Calculated properties

[PBEsol+D3] antiperovskite Sr3SnO (Pm-3m), -0.8% uniaxial strain along [001]: volume = 25.8 Å³/atom
[PBEsol] TiSiO4 (Cmmm), at 5 GPa (remark: without LO-TO splitting): highest zone-center phonon = 872 cm-1
[optPBE-vdW] ordered MoIn₀.₅Ga₀.₅O₃ (#6): magnetic moment = 0.38 μB/atom
[AFQMC] Mg3BN3 (P4/mmm): cohesive energy = 4.572 eV/atom
[vdW-DF3-opt1] CuZrGe₂ (#129): density of states within about 0.2 eV of the Fermi level = 0.422 states/eV per atom
[r2SCAN] Pb₂HfGeO₈ (#35): density = 8.868 g/cm³, mean distance to the nearest neighbour = 1.993 Å, lattice constant a = 6.769 Å, lattice constant b = 6.776 Å, lattice constant c = 6.479 Å, mean distance from the Pb site to its 6 nearest neighbours = 2.171 Å
[r2SCAN] InAgRb₂Br₄ (#10) (remark: doubtful): electron effective mass = 0.82 m_e
[r2SCAN] KMgZnBO3Br2 (R3): mean electronic relative permittivity = 2.420, long-wavelength refractive index (mean over directions) = 1.556, birefringence (extraordinary less ordinary index) = 0.017
[rVV10] VTlF₆ (#166): elastic Debye temperature = 184.0 K
[HSE06] Mn2AlPb (I4mm): elastic Debye temperature = 389.0 K
[PBEsol] W₂SrO₆ (#12), -0.5% isotropic strain within the (001) plane: energy relative to the unstrained cell = 0.675 meV/atom, mean in-plane stress, positive in tension = -1.508 GPa
[DD-RSH-CAM] BaMnSO (P21/m): largest spin moment on one atom = 4.101 μB
[HSE06] AlCuSTe (#9), (001)-plane biaxial strain: +3%, cell clamped out of plane: calculated smallest direct gap = 2.202 eV
[LC-ωPBE] VRb₂F₄ (#139): volume = 17.6 Å³/atom
[WC] SnCuMg₂ (#216) (remark: doubtful): mean Fermi velocity = 9.737 10⁵ m/s
[PBEsol] WRuNi2 (I-4m2): density of states within about 0.2 eV of the Fermi level = 0.888 states/eV per atom, mean Fermi velocity = 2.792 10⁵ m/s